First-principles data

HfZrO4 [Pc], C on O's site next to Sc on Hf's site, polar orthorhombic phase, Hf and Zr in alternate (001) planes, charge 0, spin 1/2, on the O site with 2 Hf and 1 Zr at a mean 2.11 Å, about C1 symmetry, nucleus: O with 1 C at 1.39 Å, 1 Sc at 2.05 Å and 1 Zr at 2.12 Å, 1.39 Å from the atom with the most spin by PBEsol on HSE06 geometries (remark: this charge is never the stable one) -> isotropic ¹⁷O hyperfine coupling a -6.90 MHz, axial ¹⁷O hyperfine coupling b (A∥ = a + 2b) -25.7 MHz, quadrupole coupling eQVzz/h of ¹⁷O -6.25 MHz, net spin on the atom (in its Voronoi cell) 0.158 electrons
Ga1 N1, pair made of Zn replacing Ga and the Ga vacancy, N↑ − N↓ equivalent to 2 μB at q = 0 and 3 μB at q = -1, higher-lying local minimum at q = 0 by HSE06 (remark: the same atoms are lower as another defect; may be a broken-symmetry spin state; the spin is unsure; such values missed their lab check) -> relaxation energy (charge 0, from the geometry of charge -1) 0.53 eV, Huang Rhys factor (charge 0, from the geometry of charge -1) 13, effective phonon energy (charge 0, along the 0/-1 configuration coordinate) 33 meV, relaxation energy (charge -1, from the geometry of charge 0) 0.41 eV, Huang Rhys factor (charge -1, from the geometry of charge 0) 10, effective phonon energy (charge -1, along the 0/-1 configuration coordinate) 30 meV